First-principles data

gaseous Si(NHtBu), name: (tert-butylamido)silicon by ωB97M-V//ωB97X-D3(BJ) (remark: not checked against measurements; a ground state's spin is unsure; the ion is at best metastable) -> adiabatic electron affinity (AEA) -0.02 eV, first VDE of the corresponding monoanion 0.22 eV
alpha-aluminum(III) oxide, O vacancy (V_O), charge -1, spin 1/2, about C1 symmetry, nucleus: O with 4 Al at 1.84 to 1.95 Å, 3.15 Å from the atom with the most spin by DD-PBE0 on HSE06 geometries (remark: this charge is never the stable one) -> ¹⁷O Fermi contact term -25.3 MHz, electron–nuclear dipolar coupling constant T for ¹⁷O (A∥ = A_iso + 2T) -2.31 MHz, CQ(¹⁷O) 1.80 MHz, ∫(ρ↑ − ρ↓) dV over the atom's Voronoi cell 0.022 electrons
F-43m InP host with sulfur incorporated at 1.56% of the phosphorus lattice positions (3.1×10²⁰ cm⁻³), ordered neutral dopants, r2SCAN+rVV10 lattice parameters of the pristine host, spin-orbit coupling neglected by r²SCAN (remark: not checked against measurements) -> relative band velocity at EF (doped/undoped, with the dopant-array band-folding correction) 0.98, spectral weight of the unfolded band at the Fermi surface 97 %, contribution of sulfur orbitals to the band on the Fermi surface (FS) 2.8 %, replaced-atom character of the undoped band at the Fermi surface 0.6 %
GaN (P63mc) with Te on 1.39% of the N sites (6.1×10²⁰ cm⁻³), periodic array of neutral dopants, at the undoped r2SCAN lattice, no spin-orbit coupling by LAK on r²SCAN geometries (remark: not checked against measurements) -> electron Fermi energy (EF − Ec) from the unperturbed host band structure at the same carrier concentration 0.929 eV, Fermi-level density of states N(EF) for the same number of electrons in rigid host bands 1.3e+21 per eV per cm³
α-cristobalite SiO2(101) slab terminated by 4.9 single Si–OH groups per nm² of surface, etch step (*O)3Sn(OH) + HCl(g) → (*O)3SnCl + H2O(g) (HCl replacing OH; Sn in place of the reacting Si atom), 1.63 nm² surface cell by r²SCAN+rVV10 (remark: this method missed its lab check on barriers; a higher saddle may lie on the way; the saddle covers only a later part of the step; the saddle covers only part of the step) -> reverse activation energy relative to the adsorbed products 0.21 eV
surface-bound Si3H8 on IrSi (011) in the b < a < c axis setting, Si-terminated by r²SCAN+rVV10//rev-vdW-DF2 (remark: the same calculation in rev-vdW-DF2 missed its lab check on binding energies; some starts fell apart, so it may be short-lived) -> harmonic Gibbs free energy of adsorption at 10 Pa and 200 °C 0.54 eV, harmonic Gibbs free energy of adsorption at 10 Pa and 300 °C 0.79 eV, harmonic Gibbs free energy of adsorption at 10 Pa and 400 °C 1.05 eV
an N dangling bond (backed by two Si) with added H near the interface of Si4O5N2 on Si(001), 4.5 Å into the amorphous Si4O5N2 from interface 2 by HSE06 (remark: one site in one model; a lower structure may be missing; not checked against measurements) -> binding energy (positive if bound) relative to interstitial H 4.3 Å into the amorphous Si4O5N2 (Fermi level at the VBM of Si) 3.09 eV, binding energy (positive if bound) relative to interstitial H 4.3 Å into the amorphous Si4O5N2 (Fermi level at mid-gap of Si) 3.09 eV, binding energy (positive if bound) relative to interstitial H 4.3 Å into the amorphous Si4O5N2 (Fermi level at the CBM of Si) 2.03 eV
clean Cu(111) surface versus an a-HfO2 surface with 6.7 OH groups per nm², initial uptake of tetrakis(tert-butoxo)hafnium after the inhibitor pyridine (100 Pa; a layer with a one-molecule gap in each cell wherever it stays), p_precursor = 10 Pa by transition-state theory on rev-vdW-DF2//r²SCAN+rVV10 (no better than guessing on published processes) (remark: this method missed its lab check on sticking probabilities; first steps on ideal surfaces, not a film's selectivity; one patch of a glass that a learned potential made; the limits are for a further step that takes 1 s or no time; this approach missed its lab check on selectivity; uptake on Cu(111) is rough) -> lower limit of log10 of the uptake-rate ratio Cu(111)/HfO2 at 250 °C -7.8, lower limit of log10 of the uptake-rate ratio Cu(111)/HfO2 at 350 °C -9.4, upper limit of the common logarithm of the uptake rate on Cu(111) divided by that on HfO2, 250 °C -4.9, upper limit of the common logarithm of the uptake rate on Cu(111) divided by that on HfO2, 350 °C -5.1
Ag (metallic silver) [No. 225], (7 7 -1) facet, non-reconstructed, misoriented from the (110) plane by RPBE on rescaled PBEsol geometries (remark: not checked against measurements) -> WF 3.96 eV
cubic boron monoarsenide [No. 216], substitutional Ni impurity at the B site (Ni_B), defect charge -1, spin moment 2 μB, concentration 1·10²⁰ cm⁻³, RTA solution at T = 300 K, neglecting scattering by free electrons and holes by PBEsol (partly with r²SCAN force constants) + T-matrix and Boltzmann transport (remark: the same calculation in r2SCAN missed its lab check on dopants that give free carriers; leaves out scattering by the defect's spin or reorientation; from a small supercell, whose images affect the defect strongly; sensitive to a small gap between the defect's levels) -> vibrational frequency below which modes carry 50% of the phonon heat flux 5.1 THz, MFP below which phonons contribute 50% of the lattice thermal conductivity 92 nm
polar orthorhombic Hf0.5Zr0.5O2 with Si substituting for 6.25% of the cations, (001) film, -3% biaxial strain, Hf15Zr15Si2O64 SQS cell, homogeneous polarization switching via the tetragonal phase by r²SCAN (remark: the same calculation in r2SCAN+rVV10 missed its lab check; real films switch at far lower fields) -> forward-switching intrinsic Ec, from the steepest gradient of the energy–polarization path 19.8 MV/cm, intrinsic coercive field from max. dE/dP along the path, backward switching 17.1 MV/cm
Ti4P3 [No. 220], after r2SCAN structural relaxation by LAK -> ρ₀λ product (constant mean free path approximation) 16.3 ×10⁻¹⁶ Ω m²
amorphous Si3N4 with 4.3 F and 4.3 NH per nm², reaction HfCl4 → HfCl3* + Cl* (opening one of the surface's Si-N bonds), 1.16 nm² cell, gas at 10 Pa by transition-state theory on r²SCAN+rVV10 (remark: this method missed its lab check on sticking probabilities; its edge-sharing tetrahedra may be unusually reactive; one patch of a glass that a learned potential made; the product can fall back, so it assumes a further step that takes 1 s; the saddle covers only part of the step; the slab has a lower form; with estimated vibrations) -> log₁₀ of the net reaction rate per surface site (s⁻¹) at 150 °C, side reactions ignored -8.8, log₁₀ of the net reaction rate per surface site (s⁻¹) at 250 °C, side reactions ignored -9.8, log₁₀ of the net reaction rate per surface site (s⁻¹) at 350 °C, side reactions ignored -10.5, log₁₀ of the net reaction rate per surface site (s⁻¹) at 450 °C, side reactions ignored -11.0
an isolated pair of neutral Rh and Hg atoms, lowest electronic state found, relative to the separate atoms by scalar-relativistic Hartree-Fock (remark: not checked against measurements) -> interatomic potential at 2.6 Å 0.335 eV
reaction Ru(CH2CHCHCH2)(PhEt)(g) → Ru(s) + 8 C(s) + 4 CH4(g), PhEt: ethylbenzene by rev-vdW-DF2 (remark: this method missed its lab check, putting depositions too far uphill) -> ΔE_elec of reaction -5.20 eV, Gibbs free energy of reaction at 200 °C and 1 bar partial pressure of each gas -7.10 eV, Gibbs free energy of reaction at 300 °C and 1 bar partial pressure of each gas -7.46 eV, Gibbs free energy of reaction at 400 °C and 1 bar partial pressure of each gas -7.79 eV
the gas-phase dissociation TeH(CF3) → TeH + CF3 by ωB97M-V//ωB97X-D3(BJ) (remark: not checked against measurements) -> BDE(0 K) 2.18 eV
low-density amorphous InGaZnO4 (5.24 g/cm³), In atom (bonded to 5 O at 2.06 to 2.24 Å), non-defective cell, melt-quench realization 7 by LAK on r²SCAN geometries (remark: such values missed their lab check, which had only other elements; a learned potential made the glass) -> C_Q(¹¹⁵In) 236 MHz
gaseous InMe2(OAc)⁻, doublet, rearranged, anion of: (acetato)dimethylindium by ωB97X-D3(BJ) -> net Hirshfeld charge on the In atom 0.23 e, Hirshfeld spin density on In 0.73
AlN(0001), with NH2 on three in four of the top Al atoms and NH3 on the rest, surface N atom (bonded to 2 H and Al; accepting 3 H bonds from N, donating an H bond to N; level with the adsorbate-free surface's top heavy atom) beside reacted HF (split into F (on Al) and H (on N)), coverage 1.00 per nm² by r²SCAN on r²SCAN+rVV10 geometries (remark: the slab has an unscreened polarization field; other products may be lower) -> net Bader charge of the nitrogen atom in the ground state -1.60 e, final-state partial charge on N from Bader analysis, including the charge of the core hole -1.39 e
hydrogenated amorphous silicon carbide (SiC:H) with 42% H (modelled as Si40C44H60), reaction Si-H + NH3 → Si-NH2 + H2 of one molecule with one Si-H bond, at one 1.49 Å bond picked as typical, with the attacked Si bonded to 1 H, 2 C and 1 Si, and the leaving H to 1 Si by r²SCAN+rVV10 (remark: the glass is a bond-switching model) -> zero-point energy correction to the pre-reaction complex energy (relative to the free gas and the empty glass) 0.06 eV, zero-point energy (ZPE) contribution to the transition state energy, referenced to the isolated molecule and the empty glass -0.05 eV, ΔZPE of reaction (free gas + empty glass → reacted glass + gas-phase by-product) -0.16 eV
bare molybdenum(110), MoCl5 adsorbed on a full inhibitor layer of p-toluidine (bound by toluidine → C7H8N* + ½ H2; 2.0 per nm²), less one molecule per cell,, cell footprint 1.54 nm², gas pressure set to 10 Pa by transition-state theory on rev-vdW-DF2//r²SCAN+rVV10 (remark: not checked against measurements; with estimated vibrations) -> log10 of the equilibrium fractional coverage of the molecular (non-dissociated) precursor state at 400 °C, ignoring its reactions 0.0
bare ruthenium(0001), reaction RuCp2 → C10H9Ru* + H* (by C-H scission; RuCp2 = bis(cyclopentadienyl)ruthenium) at a full inhibitor layer of bis(dimethylamino)dimethylsilane (bound by SiMe2(NMe2)2 → SiC6H17N2* + ½ H2; 1.9 per nm²), less one molecule per cell,, 1.57 nm² supercell by r²SCAN+rVV10 -> transition-state C–H distance (reacting atoms) 1.56 Å, transition-state H–Ru distance (reacting atoms) 3.29 Å, transition-state C–Ru distance (reacting atoms) 2.48 Å
gaseous acnac, name: the neutral radical of the 4-methylamino-3-penten-2-onato ligand by binary-encounter-Bethe (BEB) theory on Hartree-Fock orbitals with an ωB97M-V threshold (remark: not checked against measurements) -> total EI cross section (70 eV) 16.4 Å², total EI cross section (100 eV) 16.3 Å², total EI cross section (200 eV) 13.3 Å², total EI cross section (500 eV) 7.97 Å², total EI cross section (1000 eV) 4.87 Å²
P/RuAl(100) (Al-terminated surface), 1.4 × 10¹⁴ P atoms/cm², lowest-energy position by RPBE on rescaled rev-vdW-DF2 geometries (remark: the same calculation in rev-vdW-DF2 missed its lab check on pure metals) -> ΔE_P = E(P*) + (3/2) E(H2, gas) − E(*) − E(PH3, gas) -1.06 eV